Calculated properties

| crystal | system | method | result | observed |
|---|---|---|---|---|
| B1 cesium iodide | (001) in-plane biaxial strain of +3%, no out-of-plane cell relaxation | DFT (PBEsol) | mean nearest-neighbour (NN) spacing 3.822 Å; shortest Cs–neighbor distance in the first coordination shell 3.822 Å; distance from Cs to its farthest first-shell neighbor 3.937 Å | - |
| beta-silicon nitride | - | DFT (PBEsol) | static dielectric constant κ 8.2 | static permittivity = 7.9 (β, ceramic, 298 K) |